Simulation summary

low-density amorphous InGaZnO4 (5.24 g/cm³), O atom (bonded to 1 In and 2 Ga; 2.88 Å from the defect) at an O vacancy holding one H (charge +1; as H on metal; the missing O was bonded to 1 In, 1 Ga and 1 Zn; nearest metals In at 2.1 Å, Zn at 2.4 Å, Ga at 3.3 Å, In at 3.5 Å and Zn at 3.7 Å) by LAK on r²SCAN geometries (remark: such values missed their lab check; a learned potential made the glass; includes a lasting rearrangement of the glass) -> C_Q(¹⁷O) 4.81 MHz